DFT results

compound & space group & system & theory & n_film(216 nm) & extinction coefficient k of the film at 216 nm \\
\hline
O3-NaCrO2 & R-3m & gap: HSE06, wavelength: 216, period: 87, width: 26, height: 131 & r²SCAN+U with the gap of HSE06, with independent particles & 2.38 & 0.40 \\